{"compound": "orthorhombic CaMo2O4", "space_group": "#62", "system": "temperature: 300", "method": "Boltzmann equation in PET-OMat, on a structure that the potential relaxed and DFT didn't", "mean lattice thermal conductivity at 300 K by the Boltzmann equation in a learned potential [W/(m K)]": 6.88, "lattice thermal conductivity in its best direction at 300 K by the Boltzmann equation in a learned potential [W/(m K)]": 12.31, "lattice thermal conductivity in its worst direction at 300 K by the Boltzmann equation in a learned potential [W/(m K)]": 3.28, "ratio of the best direction's lattice thermal conductivity to the worst's at 300 K by the Boltzmann equation in a learned potential": 3.76, "mean lattice thermal conductivity with one isotope of each element at 300 K by the Boltzmann equation in a learned potential [W/(m K)]": 7.01, "mean width of the phonons, as a share of their frequency, at 300 K by the Boltzmann equation in a learned potential [%]": 1.70}
{"compound": "monoclinic CsRbZrTe3", "space_group": "#14", "system": "temperature: 300", "method": "Boltzmann equation in PET-MAD, on a structure that the potential relaxed and DFT didn't", "mean lattice thermal conductivity at 300 K by the Boltzmann equation in a learned potential [W/(m K)]": 0.43, "lattice thermal conductivity in its best direction at 300 K by the Boltzmann equation in a learned potential [W/(m K)]": 0.72, "lattice thermal conductivity in its worst direction at 300 K by the Boltzmann equation in a learned potential [W/(m K)]": 0.26, "ratio of the best direction's lattice thermal conductivity to the worst's at 300 K by the Boltzmann equation in a learned potential": 2.83, "mean lattice thermal conductivity with one isotope of each element at 300 K by the Boltzmann equation in a learned potential [W/(m K)]": 0.44, "mean width of the phonons, as a share of their frequency, at 300 K by the Boltzmann equation in a learned potential [%]": 7.81}
{"compound": "trigonal CaZn2Ga2As4", "space_group": "#164", "system": "temperature: 300", "method": "Boltzmann equation in PET-MAD, on a structure that the potential relaxed and DFT didn't", "mean lattice thermal conductivity at 300 K by the Boltzmann equation in a learned potential [W/(m K)]": 3.43, "lattice thermal conductivity in its best direction at 300 K by the Boltzmann equation in a learned potential [W/(m K)]": 4.83, "lattice thermal conductivity in its worst direction at 300 K by the Boltzmann equation in a learned potential [W/(m K)]": 0.61, "ratio of the best direction's lattice thermal conductivity to the worst's at 300 K by the Boltzmann equation in a learned potential": 7.86, "mean lattice thermal conductivity with one isotope of each element at 300 K by the Boltzmann equation in a learned potential [W/(m K)]": 3.48, "mean width of the phonons, as a share of their frequency, at 300 K by the Boltzmann equation in a learned potential [%]": 2.13}
{"compound": "BaMgNiP2O8", "space_group": "R3", "system": "temperature: 300", "method": "Boltzmann equation in PET-OMat, on a structure that the potential relaxed and DFT didn't", "mean lattice thermal conductivity at 300 K by the Boltzmann equation in a learned potential [W/(m K)]": 2.72, "lattice thermal conductivity in its best direction at 300 K by the Boltzmann equation in a learned potential [W/(m K)]": 3.43, "lattice thermal conductivity in its worst direction at 300 K by the Boltzmann equation in a learned potential [W/(m K)]": 1.31, "ratio of the best direction's lattice thermal conductivity to the worst's at 300 K by the Boltzmann equation in a learned potential": 2.62, "mean lattice thermal conductivity with one isotope of each element at 300 K by the Boltzmann equation in a learned potential [W/(m K)]": 2.74, "mean width of the phonons, as a share of their frequency, at 300 K by the Boltzmann equation in a learned potential [%]": 2.16}
{"compound": "SrCdZnSb2", "space_group": "P3m1", "system": "temperature: 300", "method": "Boltzmann equation in PET-MAD, on a structure that the potential relaxed and DFT didn't", "mean lattice thermal conductivity at 300 K by the Boltzmann equation in a learned potential [W/(m K)]": 1.46, "lattice thermal conductivity in its best direction at 300 K by the Boltzmann equation in a learned potential [W/(m K)]": 1.75, "lattice thermal conductivity in its worst direction at 300 K by the Boltzmann equation in a learned potential [W/(m K)]": 0.88, "ratio of the best direction's lattice thermal conductivity to the worst's at 300 K by the Boltzmann equation in a learned potential": 1.99, "mean lattice thermal conductivity with one isotope of each element at 300 K by the Boltzmann equation in a learned potential [W/(m K)]": 1.47, "mean width of the phonons, as a share of their frequency, at 300 K by the Boltzmann equation in a learned potential [%]": 4.41}
{"compound": "orthorhombic Li2Zn2PdO4", "space_group": "#71", "system": "temperature: 300", "method": "Boltzmann equation in PET-MAD, on a structure that the potential relaxed and DFT didn't", "mean lattice thermal conductivity at 300 K by the Boltzmann equation in a learned potential [W/(m K)]": 16.81, "lattice thermal conductivity in its best direction at 300 K by the Boltzmann equation in a learned potential [W/(m K)]": 29.11, "lattice thermal conductivity in its worst direction at 300 K by the Boltzmann equation in a learned potential [W/(m K)]": 9.17, "ratio of the best direction's lattice thermal conductivity to the worst's at 300 K by the Boltzmann equation in a learned potential": 3.18, "mean lattice thermal conductivity with one isotope of each element at 300 K by the Boltzmann equation in a learned potential [W/(m K)]": 17.72, "mean width of the phonons, as a share of their frequency, at 300 K by the Boltzmann equation in a learned potential [%]": 1.83}
{"compound": "tetragonal LuVIr2Sb2", "space_group": "#122", "system": "temperature: 300", "method": "Boltzmann equation in PET-MAD, on a structure that the potential relaxed and DFT didn't", "mean lattice thermal conductivity at 300 K by the Boltzmann equation in a learned potential [W/(m K)]": 3.70, "lattice thermal conductivity in its best direction at 300 K by the Boltzmann equation in a learned potential [W/(m K)]": 3.92, "lattice thermal conductivity in its worst direction at 300 K by the Boltzmann equation in a learned potential [W/(m K)]": 3.25, "ratio of the best direction's lattice thermal conductivity to the worst's at 300 K by the Boltzmann equation in a learned potential": 1.21, "mean lattice thermal conductivity with one isotope of each element at 300 K by the Boltzmann equation in a learned potential [W/(m K)]": 3.70, "mean width of the phonons, as a share of their frequency, at 300 K by the Boltzmann equation in a learned potential [%]": 1.01}
{"compound": "orthorhombic AlAsO4", "space_group": "#65", "system": "temperature: 300, grain: 20", "method": "Boltzmann equation in PET-MAD, on a structure that the potential relaxed and DFT didn't", "mean lattice thermal conductivity at 300 K by the Boltzmann equation in a learned potential [W/(m K)]": 45.19, "lattice thermal conductivity in its best direction at 300 K by the Boltzmann equation in a learned potential [W/(m K)]": 63.06, "lattice thermal conductivity in its worst direction at 300 K by the Boltzmann equation in a learned potential [W/(m K)]": 24.57, "ratio of the best direction's lattice thermal conductivity to the worst's at 300 K by the Boltzmann equation in a learned potential": 2.57, "mean lattice thermal conductivity with one isotope of each element at 300 K by the Boltzmann equation in a learned potential [W/(m K)]": 45.29, "mean width of the phonons, as a share of their frequency, at 300 K by the Boltzmann equation in a learned potential [%]": 0.83}
{"compound": "ZnO", "space_group": "P6cc", "system": "temperature: 300", "method": "Boltzmann equation in PET-MAD, on a structure that the potential relaxed and DFT didn't", "mean lattice thermal conductivity at 300 K by the Boltzmann equation in a learned potential [W/(m K)]": 11.23, "mean lattice thermal conductivity with one isotope of each element at 300 K by the Boltzmann equation in a learned potential [W/(m K)]": 11.67, "mean width of the phonons, as a share of their frequency, at 300 K by the Boltzmann equation in a learned potential [%]": 2.35, "share of the lattice thermal conductivity that is tunnelling between modes at 300 K by the Boltzmann equation in a learned potential [%]": 3.37, "share of the heat-carrying phonons' scattering that is by four-phonon collisions at 300 K by the Boltzmann equation in a learned potential [%]": 10.2, "free path beyond which half of the heat is carried at 300 K by the Boltzmann equation in a learned potential [nm]": 147.2, "experiment": "ZnO (P63mc): thermal conductivity 60 W/(m K) (ceramic, 298 K, 0.5% porosity)"}
{"compound": "trigonal KGa2SnP3", "space_group": "#156", "system": "temperature: 300", "method": "Boltzmann equation in PET-MAD, on a structure that the potential relaxed and DFT didn't", "mean lattice thermal conductivity at 300 K by the Boltzmann equation in a learned potential [W/(m K)]": 9.84, "lattice thermal conductivity in its best direction at 300 K by the Boltzmann equation in a learned potential [W/(m K)]": 13.19, "lattice thermal conductivity in its worst direction at 300 K by the Boltzmann equation in a learned potential [W/(m K)]": 3.15, "ratio of the best direction's lattice thermal conductivity to the worst's at 300 K by the Boltzmann equation in a learned potential": 4.19, "mean lattice thermal conductivity with one isotope of each element at 300 K by the Boltzmann equation in a learned potential [W/(m K)]": 10.44, "mean width of the phonons, as a share of their frequency, at 300 K by the Boltzmann equation in a learned potential [%]": 0.75}
{"compound": "rhombohedral NaBe4Al7O15", "space_group": "#160", "system": "temperature: 300, grain: 20", "method": "Boltzmann equation in PET-MAD, on a structure that the potential relaxed and DFT didn't", "mean lattice thermal conductivity at 300 K by the Boltzmann equation in a learned potential [W/(m K)]": 7.56, "lattice thermal conductivity in its best direction at 300 K by the Boltzmann equation in a learned potential [W/(m K)]": 9.97, "lattice thermal conductivity in its worst direction at 300 K by the Boltzmann equation in a learned potential [W/(m K)]": 2.75, "ratio of the best direction's lattice thermal conductivity to the worst's at 300 K by the Boltzmann equation in a learned potential": 3.62, "mean lattice thermal conductivity with one isotope of each element at 300 K by the Boltzmann equation in a learned potential [W/(m K)]": 7.57, "mean width of the phonons, as a share of their frequency, at 300 K by the Boltzmann equation in a learned potential [%]": 1.31}
{"compound": "monoclinic K2CdZn2SnTe6", "space_group": "#15", "system": "temperature: 300", "method": "Boltzmann equation in PET-MAD, on a structure that the potential relaxed and DFT didn't", "mean lattice thermal conductivity at 300 K by the Boltzmann equation in a learned potential [W/(m K)]": 0.29, "lattice thermal conductivity in its best direction at 300 K by the Boltzmann equation in a learned potential [W/(m K)]": 0.35, "lattice thermal conductivity in its worst direction at 300 K by the Boltzmann equation in a learned potential [W/(m K)]": 0.19, "ratio of the best direction's lattice thermal conductivity to the worst's at 300 K by the Boltzmann equation in a learned potential": 1.87, "mean lattice thermal conductivity with one isotope of each element at 300 K by the Boltzmann equation in a learned potential [W/(m K)]": 0.29, "mean width of the phonons, as a share of their frequency, at 300 K by the Boltzmann equation in a learned potential [%]": 5.62}